We ran SOGGA on the (100) surface plane of Ca2ZnNAs (P21/m) (6.3 Å thin film) (remark: doubtful: it includes the strain energy of another functional's geometry) and found that its surface energy is 0.78 J/m2.
When Fe2MnSnN (P4/mmm) is calculated with DFT-PBEsol (remark: doubtful: the cells may be in different spin or electronic states, so their differences needn't come from the stated change), the density of states within about 0.4 eV of the Fermi level is 0.928 states/eV per atom and the spin polarisation near the Fermi level is -30.00 %.
We ran DFT-HSE06 on neutral Au_Pt (next to 4 Cu and 8 Pt) in Pt4AuCu (P4/mmm) (24-atom simulation cell, with respect to the elemental phases) (remark: doubtful: it includes the strain energy of another functional's geometry) and found that its formation energy is 0.11 eV.
We ran DFT-r2SCAN on neutral Zn_Al in Sc3Zn9Al2 (C2/m) (supercell of 28 atoms) and found that its density of states within about 0.4 eV of the Fermi level is 0.421 states/eV per atom.
We ran HSE12 on W2AlInO8 (Cm) and found that its theoretical band gap is 2.40 eV.
We ran DFT-r2SCAN on Zr_Sc in BaSc2Pt2 (I4/mmm) (sublattice concentration 1/10) and found that its lattice constant a is 4.569 Å, its lattice constant c is 11.71 Å, its mean distance from the doped site to its 4 nearest neighbours is 2.696 Å and its change in volume per atom is 0.108 %.
We ran r2SCAN+rVV10 on Pb substituting for Ag in FrAg2CuSe2 (C2/m) (1 in 8) and found that its theoretical widest gap near the Fermi level is 0.502 eV and its theoretical gap between filled and empty levels is 0.237 eV.
When Co substituting for Bi in GeBi2Te4 (R-3m) (1 in 8) is calculated with rev-vdW-DF2, the substitution energy is 1.40 eV.